When interstitial O near the interface of SiO2 with GaN of either polarity (0.8 Å into the amorphous SiO2 from interface 1, the Ga face, (0001), of GaN against SiO2, bonded to 2 Ga + 1 Si at charge +1, bonded to 1 Ga + 1 Si at charge -2) is calculated with TASK (remark: one site in one model; one charge is only metastable; the defect moves or rebonds away from this site; the same calculation in HSE06 missed its lab check), the thermodynamic charge transition level ε(+1/0) referenced to the GaN valence band maximum is -0.15 eV.
When an O atom (bonded to 2 In, 1 Ga and 1 Zn; 3.07 Å from the defect) at interstitial H (charge -1; as H on metal; nearest metals In at 1.8 Å, Zn at 1.9 Å, Ga at 2.3 Å, In at 2.6 Å and In at 3.5 Å) in amorphous multicomponent oxide with In, Ga and Zn cations in a mole ratio of 2:3:1 is calculated with r²SCAN (remark: not checked against measurements; a learned potential made the glass; usually not the lowest form at this charge; includes a lasting rearrangement of the glass; without the cell's charged background, about 0.2 eV higher per unit of positive charge; with the core hole its sign may differ), the ΔE_B(O 1s, initial state) with respect to the pristine-film O average is -0.10 eV and the O 1s binding energy shift in the initial-state approximation, relative to the same atom without the defect is -0.17 eV.
When cleavage along a (01-12) plane doped with Sc at Al sites in Al2O3 in #167 (corundum-type structure, 2.05 Sc per nm² or 1 per 2 primitive cells of the plane, neutral cell, cut between atomic planes 1.35 Å apart, with O outermost on both sides) is calculated with r²SCAN, the cohesive stress at a rigid separation of 0.25 Å is 36.5 GPa, the cohesive stress at a rigid separation of 0.4 Å is 40.4 GPa, the cohesive stress at a rigid separation of 0.45 Å is 40.2 GPa, the cohesive stress at a rigid separation of 0.65 Å is 35.8 GPa, the cohesive stress at a rigid separation of 0.9 Å is 27.3 GPa and the cohesive stress at a rigid separation of 1.4 Å is 13.3 GPa.
When an Al–vacancy defect pair (Al_Hf–V_O) in monoclinic HfO2 (O site, CN = 4 (Hf), d_avg = 2.20 Å, M = 1 μB (q = 0), 0 μB (q = -1), metastable at q = 0) is calculated with HSE, the mass-weighted lattice relaxation ΔQ between the 0 and -1 charge states is 2.80 amu^½ Å and the maximum atomic displacement between charge states 0 and -1 is 0.11 angstrom.
We ran GGA-PBEsol on the band of the O-H stretch of hydrogen-bonded OH bonded to Si (the lower in wavenumber of 2 such; one mode per cell) at the reacting site before the step O-H* + SiMe3(OMe) → O-SiMe2(OMe)* + CH4 on SiO2 (amorphous, surface OH: 4.1 nm⁻²) (cell area 1.5 nm²) (remark: not checked against measurements; one small patch, and a learned potential made the glass) and found that its IR intensity per cell with the field normal to the surface is 22 km/mol.
When the band of the skeletal bend at N bonded to two C and Si (mixed with the motion of the slab's own bonds; one mode per cell) at the reacting site after the step HfCp(NMe2)3 → Hf(C5H5)(NMe2)2* + NMe2* on clean Si(100)-p(2×2) with buckled dimers (cell area 1.2 nm²) is calculated with GGA-PBEsol (remark: not checked against measurements; the product may have lower forms), the IR intensity per cell with the field normal to the surface is 0.2 km/mol.
We ran PBEsol on HSE06 geometries on a Be–Ti defect pair (Be_Al–Ti_Al) in wurtzite AlN in #186 (charge -1, spin 1/2, about Cs symmetry, nucleus: Al with 4 N at 1.88 to 1.90 Å, 2.94 Å from the atom with the most spin, mean of 2 alike) (remark: the isotropic part lacks core polarization) and found that its ²⁷Al isotropic hyperfine coupling constant is 17.5 MHz and its b(²⁷Al) = (A_∥ − A_iso)/2 is 0.47 MHz.
When the band of the O-H stretch of hydrogen-bonded OH bonded to two Zr (one mode per cell) at the reacting site before the step O-H* + O-HfCl3* → (O)2HfCl2* + HCl (earlier: HfCl4 binds at O-H and loses Cl as HCl) on hydroxylated m-ZrO2(-111) surface at a bridging OH coverage of 4.5 nm⁻² (cell area 1.3 nm²) is calculated with GGA-PBEsol (remark: such values missed their lab check in r2SCAN+rVV10), the ν̃_harm is 3439 cm^-1.
We ran r²SCAN on r²SCAN+rVV10 geometries on an N atom (bonded to 2 C and Ti; one of 2 alike) of intact adsorbed Ti(NMe2)4 on Mo(110), with half a layer of O in threefold hollows (2×1) (coverage 0.89 per nm²) (remark: at best metastable, as a reacted form is lower) and found that its Bader charge on N in the ground state is -1.22 e, its final-state partial charge on N from Bader analysis, including the charge of the core hole is -1.18 e, its adsorbate Bader electron gain in the core-hole state (overstates charge transfer) is 0.64 and its range of initial-state N 1s core-level shifts among like atoms (max − min) is 0.19 eV.
When a Ga atom (bonded to 5 O; 2.59 Å from the defect) at interstitial H (charge -1; as a hydroxyl; nearest metals Ga at 2.4 Å, Ga at 2.6 Å, Ga at 2.9 Å, Zn at 3.0 Å and Ga at 3.1 Å) in amorphous GaZnO_x (Ga/Zn = 2/1) is calculated with LAK on r²SCAN geometries (remark: such values missed their lab check; a learned potential made the glass; metals trap two of the electrons), the ⁷¹Ga NMR quadrupolar coupling parameter C_Q is -10.0 MHz.
When the reaction Si2Cl6(g) → SiCl3* + SiCl3* (dissociative adsorption) at the two atoms of one dimer (bare Ge and bare Ge) on hydrogen-passivated (2×1) reconstruction of the germanium (001) surface, outside the reaction site (2.56 nm² surface cell) is calculated with r²SCAN+rVV10 (remark: other bonds change too), the zero-point correction to the activation barrier from an intermediate is -0.03 eV, the zero-point correction to E_TS, with the separated reactants as the zero of energy is -0.01 eV and the change in the product's energy relative to the separated reactants on including ZPE is 0.03 eV.
We ran PBEsol on r²SCAN geometries on the S recoil in MoS2 (2H polytype (3 Mo neighbours), 150-atom box at 0 K on the r2SCAN+rVV10 lattice, knock-on aimed ~3° off one bond, into its partner, 3° from head-on at a bonded neighbour, 47° from the c axis, clearing the Mo atom 2.4 Å ahead by 0.1 Å, single 24.8 eV knock-on run) (remark: not checked against measurements) and found that its excess energy of the relaxed damaged cell over the undamaged cell is 5.59 eV.
When an O atom (bonded to 3 In; 3.73 Å from the defect) at interstitial H (charge +1; as a hydroxyl; nearest metals In at 2.3 Å, In at 2.5 Å, In at 2.8 Å, In at 2.8 Å and In at 2.8 Å) in amorphous In-Ga oxide (In:Ga = 2:1) is calculated with HSE06 on r²SCAN geometries (remark: such values missed their lab check; a learned potential made the glass; the sign means little, as η is near 1), the ¹⁷O QCC (C_Q) is 4.71 MHz.
We ran r²SCAN on an O atom (bonded to 3 Ga; 3.57 Å from the defect) at interstitial H (charge +1; as a hydroxyl; nearest metals Ga at 2.3 Å, Ga at 2.4 Å, Ga at 2.7 Å, Ga at 2.7 Å and Ga at 3.0 Å) in amorphous form of Ga2O3 (remark: such values missed their lab check; a learned potential made the glass) and found that its ¹⁷O QCC (C_Q) is 5.17 MHz and its quadrupolar asymmetry parameter η_Q is 0.18.
We ran r²SCAN on a Zn atom (neighbours O at 1.87, 2.00 and 2.31 Å; H at 1.54 Å; nearest metal Ga at 2.82 Å; 1.54 Å from the defect) at interstitial H (charge -1; as H on metal; nearest metals Zn at 1.5 Å, Zn at 2.0 Å, Zn at 2.7 Å, Zn at 2.8 Å and Zn at 3.0 Å) in amorphous Ga-Zn oxide (Ga:Zn = 1:5) (remark: not checked against measurements; a learned potential made the glass; usually not the lowest form at this charge; without the cell's charged background, about 0.2 eV higher per unit of positive charge; with the core hole its sign may differ) and found that its ΔE_B(Zn 1s, initial state) with respect to the pristine-film Zn average is 0.54 eV and its Zn 1s binding energy shift in the initial-state approximation, relative to the same atom without the defect is -0.14 eV.
We ran r²SCAN on r²SCAN+rVV10 geometries on a surface Ir atom (bonded to 9 Ir, and to N and Ti of the adsorbate; 0.2 Å above the adsorbate-free surface's top heavy atom; one of 2 alike) beside the adsorbed product of the step Ti(NMe2)4 → Ti(NMe2)3* + NMe2* on clean Ir(111) (surface coverage 0.98 nm⁻²) (remark: the product may have lower forms) and found that its Bader charge on Ir in the ground state is 0.01 e and its final-state partial charge on Ir from Bader analysis, including the charge of the core hole is -0.14 e.
We ran LC-ωPBE-D3(BJ)/SMD//B3LYP-D4 on H2PO4⁻-mediated Ti–O bond scission in the TiO2 model cluster Ti(OH)3-OTi(OH)3 in water (pathway with the entering group first bound to the metal, at 1 M etchant with 3 more explicit waters) (remark: this method missed its lab check; the metal has fewer neighbors than in many solids, so may react far more easily than its film; the metal may hold too few waters; ωB97M-V's barriers on metals are below measured ones; forms with a further bridge, which can be much lower, were left out) and found that its ΔG‡ at 25 °C (maximum rise in G from the reactants or any prior on- or off-path minimum) is 51.0 kJ mol⁻¹ and its log10 of the pseudo-first-order Eyring rate constant per bond in s⁻¹ at 25 °C and 1 mol/L etchant is 3.9.
We ran DD-RSH-CAM on Sc at the Cu position in cuprite (Cu2O) (remark: this charge state isn't settled) and found that its Sc–O nearest-neighbour bond length for charge +2 is 1.98 angstrom, its Sc displacement from the ideal lattice site, charge state +2 is 1.27 angstrom, its Sc–O nearest-neighbour bond length for charge +1 is 1.98 angstrom, its Sc displacement from the ideal lattice site, charge state +1 is 1.17 angstrom, its Sc–O nearest-neighbour bond length for charge 0 is 1.99 angstrom and its Sc displacement from the ideal lattice site, charge state 0 is 1.21 angstrom.
When GaEt3 adsorbed on bare β-Si3N4(0001) (0.67 intact molecules per nm²) is calculated with RPBE-D3//r²SCAN+rVV10 (remark: not checked against measurements; partly dissociated, with a bond stretched by over 18%; the surface is metastable, as it has a lower form; at best metastable, as a reacted form is lower in r2SCAN+rVV10), the adsorbate binding energy E_b (more negative = stronger binding) is -2.96 eV.
We ran RPBE//rev-vdW-DF2 on AlF3 on Al-terminated D0₂₃-ZrAl3(110) (remark: the same calculation in rev-vdW-DF2 missed its lab check on binding energies) and found that its G_ads (harmonic), 10 Pa, 200 °C is -0.46 eV, its G_ads (harmonic), 10 Pa, 300 °C is -0.21 eV and its G_ads (harmonic), 10 Pa, 400 °C is 0.04 eV.
We ran r²SCAN on Be on In's site next to Si on In's site in zinc-blende InP in F-43m (charge 0, Cs symmetry, local vibrational mode: the 8th highest of 12 found about its light atoms, in a phonon gap) (remark: further local modes may be missing; the cell may be too small) and found that its fraction of the mode's kinetic energy on a P atom 2.31 Å from the defect's Be atom is 0.27, its fraction of the mode's kinetic energy localized on the defect's Be atom is 0.17, its fraction of the mode's kinetic energy on a P atom 2.33 Å from the defect's Si atom is 0.15, its fraction of the mode's kinetic energy on a P atom 2.34 Å from the defect's Si atom is 0.05, its fraction of the mode's kinetic energy on a P atom 2.24 Å from the defect's Be atom (larger fraction of 2 such atoms) is 0.04 and its fraction of the mode's kinetic energy localized on the defect's Si atom is 0.03.
When Cd at the Si position in zinc-blende Si0.5Ge0.5 (an ordered alloy, charge 0, spin 1, about C3v symmetry, nucleus: Si with 4 Ge at 2.36 to 2.41 Å, 2.36 Å from the atom with the most spin, mean of 3 alike) is calculated with r²SCAN on HSE06 geometries (remark: the ground state is unsure; probably depends on the cell's size), the net unpaired spin inside the atomic Voronoi polyhedron is 0.010 electrons.
We ran GGA-PBEsol on the band of the in-plane vibration of H bonded to three Rh (the higher in wavenumber of 2 such; one mode per cell) at the reacting site after the step N2H4 → NHNH2* + H* (N2H4 dissociates at a bond to H) on clean Rh(111) (cell area 1.0 nm²) (remark: not checked against measurements; the product may have lower forms) and found that its IR intensity per cell with the field normal to the surface is 0.0 km/mol.
We ran HSE06 on r²SCAN geometries on an In atom (bonded to 6 O; 3.56 Å from the defect) at interstitial H (charge +1; as a hydroxyl; nearest metals Ga at 2.6 Å, In at 2.7 Å, In at 2.7 Å, Ga at 3.0 Å and Zn at 3.4 Å) in amorphous form of InGaZnO4 (remark: such values missed their lab check, which had only other elements; a learned potential made the glass; includes a lasting rearrangement of the glass) and found that its QCC C_Q for In-115 is 86 MHz.
When an ordered monolayer of the thiol C4H10S (R-SH → RS* + ½ H2, R = butyl) on bare (110) surface of RuAl (3.99 × 10¹⁴ molecules/cm², 1 per cell) is calculated with BEEF-vdW on rev-vdW-DF2 geometries (remark: not checked against measurements; r2SCAN+rVV10's magnetism here may be an artefact), the reaction energy per molecule relative to the uncoated surface and gas-phase molecules (negative = favorable) is -2.03 eV and the WF of the uncoated surface is 4.91 eV.
When interstitial H near the interface of amorphous La2O3 on amorphous HfO2 (0.7 Å into the amorphous La2O3 from interface 1, bonded to 1 O at charge +1, bonded to 1 Hf + 2 La at charge -1) is calculated with HISS (remark: one site in one model; a metastable level in HSE06; its depth differs with its charge; the same calculation in HSE06 missed its lab check), the ε(+1/0) − E_VBM, a-La2O3 is 5.21 eV.
We ran DLPNO-CCSD(T)/CBS//B3LYP-D4 plus ωB97M-V/SMD solvation on the reaction of H2O with HfF3(NH2) in water to give NH3 and HfF3(OH) (solutes in molecular (undissociated) form, 1 M in pure water, implicit solvation only) (remark: checked against only a few measurements) and found that its reaction Gibbs energy Δ_rG at 25 °C is -73.7 kJ mol⁻¹.
When Ruddlesden-Popper Sr5Ti4O13 in which potassium occupies 1 of the Sr sites and tantalum occupies 1 of the Ti sites in each 2-formula-unit cell (most stable configuration found, fully relaxed cell, C2 symmetry) is calculated with r²SCAN+rVV10 (remark: not checked against measurements), the average Sr bond length is 2.712 angstrom, the shortest Sr–ligand distance is 2.504 angstrom, the effective coordination number of Sr is 10.4, the greatest distance of any Sr atom from its ideal site is 0.19 angstrom, the average K bond length is 2.720 angstrom and the shortest K–ligand distance is 2.535 angstrom.
When a Si vacancy with added H near the interface of nitrided SiO2 on 4H-SiC(11-20) (4H-SiC side, 2.2 Å from interface no. 1) is calculated with HISS (remark: one site in one model; a nearby site is lower; a lower state of another sort isn't counted; not checked against measurements), the energy gain on capture of a free H atom (positive if bound) without change of the charge state -3 is 4.56 eV and the binding energy relative to an isolated H atom with the Fermi level at the conduction band minimum of 4H-SiC (positive = bound) is 4.56 eV.
When a wurtzite Ga0.67Sc0.33N(0001) film sandwiched between Al-terminated RuAl(001) electrodes under short-circuit conditions (monodomain layer 8 cation planes thick, lower-fraction cation ordered into zigzag chains, abrupt junctions, RuAl (CsCl prototype) strained to be commensurate with the layer) is calculated with r²SCAN+rVV10 (remark: not checked against measurements), the film-center-to-bulk ratio of out-of-plane polarization is 100 %.
We ran r²SCAN+rVV10 on the reaction O-H* + SnMe4 → O-SnMe3* + CH4 (first ligand exchange) on hydroxylated rutile SnO2 (110) surface with terminal and bridging OH densities of 4.7 and 4.7 nm⁻² respectively (1.29 nm² surface cell) (remark: this method missed its lab check on barriers; sensitive to the slab's thickness) and found that its activation barrier from the adsorbed state is 1.19 eV, its TS energy vs. separated reactants is 0.71 eV, its barrier for the back reaction of the adsorbed products is 2.01 eV and its E_a,overall incl. desorption (largest energy increase from any state to a later one) is 1.19 eV.
When O on C's site next to interstitial H in 4H-SiC in P63mc (on the hexagonal site of C, net spin 0 μB at charge +3 and 1 μB at charge +2) is calculated with r²SCAN (remark: one charge is never the lowest (negative U); the pair isn't bound at some charges; other motions may carry the capture; the carrier moves to other atoms on the way, and a lower barrier may exist; one vibration describes it poorly; such barriers missed their lab check, and real ones can be far lower), the Marcus activation energy for electron capture by the defect in charge state +3 is 0.20 eV.